Formula	Functional	Remark	Result
melt-quenched amorphous Nb-Ta-Hf-O (cation ratio Nb:Ta:Hf = 45:33:22)	r²SCAN+rVV10	a learned potential made the glass; this method failed its lab check; its conductivities tend to be low	Allen-Feldman thermal conductivity (600 K) 0.779 W/(m K)
melt-quenched amorphous Si-Mg-O (cation ratio Si:Mg = 66:34)	r²SCAN+rVV10	a learned potential made the glass; this method failed its lab check; its conductivities tend to be low	Allen-Feldman thermal conductivity (100 K) 0.474 W/(m K); Allen-Feldman thermal conductivity (150 K) 0.676 W/(m K); Allen-Feldman thermal conductivity (200 K) 0.816 W/(m K); Allen-Feldman thermal conductivity (250 K) 0.915 W/(m K); Allen-Feldman thermal conductivity (400 K) 1.08 W/(m K); Allen-Feldman thermal conductivity (500 K) 1.14 W/(m K)
amorphous Hf53Al34Sr13 oxynitride with 46% N	r²SCAN+rVV10	a learned potential made the glass; this method failed its lab check; its conductivities tend to be low	Allen-Feldman thermal conductivity (600 K) 0.826 W/(m K)
melt-quenched amorphous Al-Hf-Sc-O (cation ratio Al:Hf:Sc = 62:24:14)	r²SCAN+rVV10	a learned potential made the glass; this method failed its lab check; its conductivities tend to be low	Allen-Feldman thermal conductivity (600 K) 1.31 W/(m K)
melt-quenched amorphous SiB0.808C0.115 (mass density 2.485 g cm⁻³)	r²SCAN+rVV10	a learned potential made the glass; this method failed its lab check; its conductivities tend to be low	Allen-Feldman thermal conductivity (100 K) 0.415 W/(m K); Allen-Feldman thermal conductivity (150 K) 0.589 W/(m K); Allen-Feldman thermal conductivity (200 K) 0.697 W/(m K); Allen-Feldman thermal conductivity (250 K) 0.766 W/(m K); Allen-Feldman thermal conductivity (400 K) 0.864 W/(m K); Allen-Feldman thermal conductivity (500 K) 0.891 W/(m K)
melt-quenched amorphous Ba-Al-Hf-O (cation ratio Ba:Al:Hf = 36:35:29)	r²SCAN+rVV10	a learned potential made the glass; this method failed its lab check; its conductivities tend to be low	Allen-Feldman thermal conductivity (100 K) 0.296 W/(m K); Allen-Feldman thermal conductivity (150 K) 0.388 W/(m K); Allen-Feldman thermal conductivity (200 K) 0.456 W/(m K); Allen-Feldman thermal conductivity (250 K) 0.504 W/(m K); Allen-Feldman thermal conductivity (400 K) 0.584 W/(m K); Allen-Feldman thermal conductivity (500 K) 0.610 W/(m K)
melt-quenched amorphous (Ta0.56Nb0.44)2O5	r²SCAN+rVV10	a learned potential made the glass; this method failed its lab check; its conductivities tend to be low	Allen-Feldman thermal conductivity (600 K) 0.804 W/(m K)
amorphous Al58Si22Sr20 oxide	r²SCAN+rVV10	a learned potential made the glass; this method failed its lab check; its conductivities tend to be low	Allen-Feldman thermal conductivity (100 K) 0.426 W/(m K); Allen-Feldman thermal conductivity (150 K) 0.601 W/(m K); Allen-Feldman thermal conductivity (200 K) 0.725 W/(m K); Allen-Feldman thermal conductivity (250 K) 0.814 W/(m K); Allen-Feldman thermal conductivity (400 K) 0.965 W/(m K); Allen-Feldman thermal conductivity (500 K) 1.02 W/(m K)
melt-quenched amorphous Al-Lu-Si-O (cation ratio Al:Lu:Si = 56:33:11)	r²SCAN+rVV10	a learned potential made the glass; this method failed its lab check; its conductivities tend to be low	Allen-Feldman thermal conductivity (600 K) 0.972 W/(m K)
melt-quenched amorphous IGTO (In:Sn:Ga = 41:40:19)	r²SCAN+rVV10	a learned potential made the glass; this method failed its lab check; its conductivities tend to be low	Allen-Feldman thermal conductivity (600 K) 0.901 W/(m K)
melt-quenched amorphous antimony-tellurium-selenium (10 at.% Sb, 21 at.% Te and 69 at.% Se)	r²SCAN+rVV10	a learned potential made the glass; this method failed its lab check; its conductivities tend to be low	Allen-Feldman thermal conductivity (600 K) 0.142 W/(m K)
melt-quenched amorphous In-Si-W-O (cation ratio In:Si:W = 73:14:13)	r²SCAN+rVV10	a learned potential made the glass; this method failed its lab check; its conductivities tend to be low	Allen-Feldman thermal conductivity (100 K) 0.389 W/(m K); Allen-Feldman thermal conductivity (150 K) 0.501 W/(m K); Allen-Feldman thermal conductivity (200 K) 0.576 W/(m K); Allen-Feldman thermal conductivity (250 K) 0.627 W/(m K); Allen-Feldman thermal conductivity (400 K) 0.708 W/(m K); Allen-Feldman thermal conductivity (500 K) 0.733 W/(m K)
melt-quenched amorphous germanium-antimony-tellurium (29 at.% Ge, 34 at.% Sb and 37 at.% Te)	r²SCAN+rVV10	a learned potential made the glass; this method failed its lab check; its conductivities tend to be low	Allen-Feldman thermal conductivity (100 K) 0.148 W/(m K); Allen-Feldman thermal conductivity (150 K) 0.154 W/(m K); Allen-Feldman thermal conductivity (200 K) 0.156 W/(m K); Allen-Feldman thermal conductivity (250 K) 0.158 W/(m K); Allen-Feldman thermal conductivity (400 K) 0.159 W/(m K); Allen-Feldman thermal conductivity (500 K) 0.159 W/(m K)
amorphous Ge60Bi34Si6 oxide	r²SCAN+rVV10	a learned potential made the glass; this method failed its lab check; its conductivities tend to be low	Allen-Feldman thermal conductivity (600 K) 0.558 W/(m K)
melt-quenched amorphous B0.4C0.24N0.36:H (50 at.% H, mass density 2.376 g cm⁻³)	r²SCAN+rVV10	a learned potential made the glass; the glass is under strong stress; this method failed its lab check; its conductivities tend to be low	Allen-Feldman thermal conductivity (100 K) 0.437 W/(m K); Allen-Feldman thermal conductivity (150 K) 0.763 W/(m K); Allen-Feldman thermal conductivity (200 K) 1.05 W/(m K); Allen-Feldman thermal conductivity (250 K) 1.29 W/(m K); Allen-Feldman thermal conductivity (400 K) 1.81 W/(m K); Allen-Feldman thermal conductivity (500 K) 2.03 W/(m K)
melt-quenched amorphous Hf/Al-doped ZrO2 (10 cation % Hf and 7 cation % Al)	r²SCAN+rVV10	a learned potential made the glass; this method failed its lab check; its conductivities tend to be low	Allen-Feldman thermal conductivity (600 K) 1.19 W/(m K)